Simulation summary

When triclinic MnSb₂H₄F₁₆ [#2] is calculated with r2SCAN+U+rVV10, the electron DOS effective mass is 0.55 m₀, the CB effective density of states at 300 K is 1e+19 cm^-3, the gap to the next-higher conduction band in the same spin channel is 0.77 eV, the separation between the spin-up and spin-down conduction band minima is 0.07 eV, the hole DOS effective mass is 13 m₀ and the valence band effective density of states Nv at 300 K is 1.2e+21 cm^-3.

We ran DFT (r2SCAN) on orthorhombic Sn₂CaSrO₆ [#26] and found that its electron DOS effective mass is 0.40 m₀, its CB effective density of states at 300 K is 6.3e+18 cm^-3, its gap to the next-higher conduction band is 2.56 eV, its mh is 2.7 m₀, its hole DOS effective mass is 4.2 m₀ and its valence band effective density of states Nv at 300 K is 2.2e+20 cm^-3.

We ran DFT (r2SCAN) on tetragonal Bi₂LaO₄At [#123] and found that its electron DOS effective mass is 0.22 m₀, its CB effective density of states at 300 K is 2.5e+18 cm^-3, its gap to the next-higher conduction band is 1.80 eV, its mh is 0.57 m₀, its hole DOS effective mass is 2.7 m₀ and its valence band effective density of states Nv at 300 K is 1.1e+20 cm^-3.

We ran r2SCAN+rVV10 on cubic K₂FrAs [#225] and found that its electron DOS effective mass is 0.14 m₀, its CB effective density of states at 300 K is 1.3e+18 cm^-3, its gap to the next-higher conduction band is 1.22 eV, its mh is 1.1 m₀, its hole DOS effective mass is 13 m₀ and its valence band effective density of states Nv at 300 K is 1.2e+21 cm^-3.

When monoclinic NbTiO₄ [#14] is calculated with r2SCAN+U, the electron DOS effective mass is 2.0 m₀, the CB effective density of states at 300 K is 7.2e+19 cm^-3, the gap to the next-higher conduction band in the same spin channel is 0.00 eV, the mh is 5.9 m₀, the hole DOS effective mass is 15 m₀ and the valence band effective density of states Nv at 300 K is 1.5e+21 cm^-3.

We ran DFT (r2SCAN) on trigonal W₂TlCsO₈ [#164] and found that its electron DOS effective mass is 5.8 m₀, its CB effective density of states at 300 K is 3.5e+20 cm^-3, its gap to the next-higher conduction band is 1.76 eV, its mh is 4.5 m₀, its hole DOS effective mass is 15 m₀ and its valence band effective density of states Nv at 300 K is 1.4e+21 cm^-3.

When orthorhombic MnBa₂Se₃ [#62] is calculated with r2SCAN+rVV10, the electron DOS effective mass is 0.61 m₀, the CB effective density of states at 300 K is 1.2e+19 cm^-3, the gap to the next-higher conduction band in the same spin channel is 0.11 eV, the mh is 2.5 m₀, the hole DOS effective mass is 2.3 m₀ and the valence band effective density of states Nv at 300 K is 8.7e+19 cm^-3.

When tetragonal ReKF₈ [#129] is calculated with DFT (r2SCAN), the electron DOS effective mass is 19 m₀, the CB effective density of states at 300 K is 2.1e+21 cm^-3, the gap to the next-higher conduction band is 0.00 eV, the mh is 17 m₀, the hole DOS effective mass is 14 m₀ and the valence band effective density of states Nv at 300 K is 1.4e+21 cm^-3.

We ran DFT (r2SCAN) on NaPtF5 [C2/c] and found that its electron DOS effective mass is 6.6 m₀, its CB effective density of states at 300 K is 4.3e+20 cm^-3, its gap to the next-higher conduction band is 1.99 eV, its mh is 9.0 m₀, its hole DOS effective mass is 7.7 m₀ and its valence band effective density of states Nv at 300 K is 5.4e+20 cm^-3.

When Tl3Sn2TaS6 [C2/m] is calculated with r2SCAN+rVV10, the electron DOS effective mass is 3.1 m₀, the CB effective density of states at 300 K is 1.4e+20 cm^-3, the gap to the next-higher conduction band is 0.08 eV, the mh is 0.21 m₀, the hole DOS effective mass is 0.46 m₀ and the valence band effective density of states Nv at 300 K is 7.9e+18 cm^-3.

When Ce2Te7O17Cl2 [P2/c] is calculated with DFT (r2SCAN), the electron DOS effective mass is 41 m₀, the CB effective density of states at 300 K is 6.6e+21 cm^-3, the gap to the next-higher conduction band is 0.00 eV, the mh is 2.4 m₀, the hole DOS effective mass is 3.6 m₀ and the valence band effective density of states Nv at 300 K is 1.7e+20 cm^-3.

When C2H8N6NiS2 [P21/c] is calculated with r2SCAN+rVV10, the electron DOS effective mass is 6.2 m₀, the CB effective density of states at 300 K is 3.8e+20 cm^-3, the gap to the next-higher conduction band is 0.00 eV, the mh is 7.7 m₀, the hole DOS effective mass is 14 m₀ and the valence band effective density of states Nv at 300 K is 1.3e+21 cm^-3.

We ran r2SCAN+U+rVV10 on SrPbMnCl6 [P-31c] and found that its electron DOS effective mass is 1.6 m₀, its CB effective density of states at 300 K is 5e+19 cm^-3, its gap to the next-higher conduction band in the same spin channel is 0.13 eV, its mh is 3.2 m₀, its hole DOS effective mass is 4.2 m₀ and its valence band effective density of states Nv at 300 K is 2.1e+20 cm^-3.

When trigonal SnCs₂F₆ [#164] is calculated with DFT (r2SCAN), the electron DOS effective mass is 0.66 m₀, the CB effective density of states at 300 K is 1.3e+19 cm^-3, the gap to the next-higher conduction band is 3.05 eV, the mh is 42 m₀, the hole DOS effective mass is 41 m₀ and the valence band effective density of states Nv at 300 K is 6.7e+21 cm^-3.

When tetragonal TlNaF₄ [#123] is calculated with DFT (r2SCAN), the electron DOS effective mass is 0.50 m₀, the CB effective density of states at 300 K is 8.8e+18 cm^-3, the mh is 3.3 m₀, the hole DOS effective mass is 4.3 m₀, the valence band effective density of states Nv at 300 K is 2.2e+20 cm^-3 and the energy separation ΔE to the next valence band is 0.02 eV.

We ran r2SCAN+U on orthorhombic CoYO₃ [#62] and found that its electron DOS effective mass is 3.0 m₀, its CB effective density of states at 300 K is 1.3e+20 cm^-3, its gap to the next-higher conduction band is 0.00 eV, its mh is 6.1 m₀, its hole DOS effective mass is 19 m₀ and its valence band effective density of states Nv at 300 K is 2.1e+21 cm^-3.

When MgBr2·9H2O [C2/c] is calculated with r2SCAN+rVV10, the electron DOS effective mass is 0.44 m₀, the CB effective density of states at 300 K is 7.3e+18 cm^-3, the gap to the next-higher conduction band is 0.53 eV, the mh is 42 m₀, the hole DOS effective mass is 20 m₀ and the valence band effective density of states Nv at 300 K is 2.2e+21 cm^-3.

When monoclinic Li₄GeSiO₆ [#5] is calculated with DFT (r2SCAN), the electron DOS effective mass is 0.68 m₀, the CB effective density of states at 300 K is 1.4e+19 cm^-3, the gap to the next-higher conduction band is 2.63 eV, the mh is 2.3 m₀, the hole DOS effective mass is 2.8 m₀ and the valence band effective density of states Nv at 300 K is 1.2e+20 cm^-3.

When Sr3Sb2Te2S4 [R-3m] is calculated with r2SCAN+rVV10, the electron DOS effective mass is 0.35 m₀, the CB effective density of states at 300 K is 5.2e+18 cm^-3, the gap to the next-higher conduction band is 0.28 eV, the mh is 2.1 m₀, the hole DOS effective mass is 1.7 m₀ and the valence band effective density of states Nv at 300 K is 5.7e+19 cm^-3.

We ran DFT (r2SCAN) on tetragonal TiZr₃Ba₄O₁₂ [#107] and found that its electron DOS effective mass is 1.3 m₀, its CB effective density of states at 300 K is 3.9e+19 cm^-3, its gap to the next-higher conduction band is 0.02 eV, its mh is 2.2 m₀, its hole DOS effective mass is 4.4 m₀ and its valence band effective density of states Nv at 300 K is 2.3e+20 cm^-3.

When tetragonal HfRb₂Br₂F₄ [#139] is calculated with r2SCAN+rVV10, the electron DOS effective mass is 17 m₀, the CB effective density of states at 300 K is 1.8e+21 cm^-3, the gap to the next-higher conduction band is 0.00 eV, the mh is 1.9 m₀, the hole DOS effective mass is 14 m₀ and the valence band effective density of states Nv at 300 K is 1.3e+21 cm^-3.

When monoclinic Mn₂Sr₂RaSi₄O₁₄ [#5] is calculated with r2SCAN+U, the electron DOS effective mass is 3.6 m₀, the CB effective density of states at 300 K is 1.7e+20 cm^-3, the gap to the next-higher conduction band in the same spin channel is 0.65 eV, the separation between the spin-up and spin-down conduction band minima is 1.84 eV, the mh is 14 m₀ and the hole DOS effective mass is 12 m₀.

When monoclinic HgTlCsCl₄ [#11] is calculated with r2SCAN+rVV10, the electron DOS effective mass is 2.6 m₀, the CB effective density of states at 300 K is 1e+20 cm^-3, the gap to the next-higher conduction band is 0.22 eV, the mh is 2.5 m₀, the hole DOS effective mass is 4.2 m₀ and the valence band effective density of states Nv at 300 K is 2.2e+20 cm^-3.

When monoclinic Na₂Y(CO₃)₂(OH) [#15] is calculated with r2SCAN+rVV10, the electron DOS effective mass is 1.6 m₀, the CB effective density of states at 300 K is 4.9e+19 cm^-3, the gap to the next-higher conduction band is 0.23 eV, the mh is 43 m₀, the hole DOS effective mass is 21 m₀ and the valence band effective density of states Nv at 300 K is 2.5e+21 cm^-3.

When monoclinic V₂AtBr₅ [#5] is calculated with r2SCAN+U+rVV10, the electron DOS effective mass is 10 m₀, the CB effective density of states at 300 K is 8e+20 cm^-3, the gap to the next-higher conduction band in the same spin channel is 0.00 eV, the mh is 3.7 m₀, the hole DOS effective mass is 5.5 m₀ and the valence band effective density of states Nv at 300 K is 3.3e+20 cm^-3.

When orthorhombic PbCd₂Rb₄Ge [#38] is calculated with DFT (r2SCAN), the electron DOS effective mass is 0.59 m₀, the CB effective density of states at 300 K is 1.1e+19 cm^-3, the gap to the next-higher conduction band is 0.16 eV, the mh is 1.3 m₀, the hole DOS effective mass is 1.5 m₀ and the valence band effective density of states Nv at 300 K is 4.4e+19 cm^-3.

When triclinic C₁₁H₁₁BrN₂O₂S [#2] is calculated with r2SCAN+rVV10, the electron DOS effective mass is 8.4 m₀, the CB effective density of states at 300 K is 6.1e+20 cm^-3, the gap to the next-higher conduction band is 0.00 eV, the mh is 3.2 m₀, the hole DOS effective mass is 3.3 m₀ and the valence band effective density of states Nv at 300 K is 1.5e+20 cm^-3.

We ran r2SCAN+rVV10 on orthorhombic TlBr₂Cl [#52] and found that its electron DOS effective mass is 0.86 m₀, its CB effective density of states at 300 K is 2e+19 cm^-3, its gap to the next-higher conduction band is 0.00 eV, its mh is 3.9 m₀, its hole DOS effective mass is 5.2 m₀ and its valence band effective density of states Nv at 300 K is 3e+20 cm^-3.

We ran DFT (r2SCAN) on monoclinic TbO₂H [#11] and found that its electron DOS effective mass is 0.47 m₀, its CB effective density of states at 300 K is 8e+18 cm^-3, its gap to the next-higher conduction band is 0.51 eV, its mh is 1.7 m₀, its hole DOS effective mass is 2.2 m₀ and its valence band effective density of states Nv at 300 K is 8.4e+19 cm^-3.

When triclinic C₆H₁₄Cl₃N₂NaO₈ [#2] is calculated with r2SCAN+rVV10, the electron DOS effective mass is 7.1 m₀, the CB effective density of states at 300 K is 4.8e+20 cm^-3, the gap to the next-higher conduction band is 0.05 eV, the mh is 5.0 m₀, the hole DOS effective mass is 6.0 m₀ and the valence band effective density of states Nv at 300 K is 3.7e+20 cm^-3.

When tetragonal EuCs₂Cl₄ [#139] is calculated with r2SCAN+rVV10, the electron DOS effective mass is 0.44 m₀, the CB effective density of states at 300 K is 7.2e+18 cm^-3, the gap to the next-higher conduction band in the same spin channel is 0.00 eV, the separation between the spin-up and spin-down conduction band minima is 0.05 eV, the mh is 20 m₀ and the hole DOS effective mass is 17 m₀.

When monoclinic ZrAg₂Cs₂Se₂S₂ [#5] is calculated with r2SCAN+rVV10, the electron DOS effective mass is 0.61 m₀, the CB effective density of states at 300 K is 1.2e+19 cm^-3, the gap to the next-higher conduction band is 0.60 eV, the mh is 0.95 m₀, the hole DOS effective mass is 2.4 m₀ and the valence band effective density of states Nv at 300 K is 9.5e+19 cm^-3.